Simulation summary

formula; space group; method; N(E_F) [per eV per atom]
Ba3Ag2Ga4; C2/m; r²SCAN; 0.55
orthorhombic SrPd3Sb; Imma, no. 74; r²SCAN; 0.37